DFT results

According to HSE06, Ba2Ca3B2C3N4 in Fmmm, no. 69 has a computed band gap of 1.23 eV. At the HSE06 level, BaSrCdTe3 in Pnma, no. 62 shows a computed least direct gap of 2.33 eV and a computed band gap with spin-orbit coupling of 2.08 eV.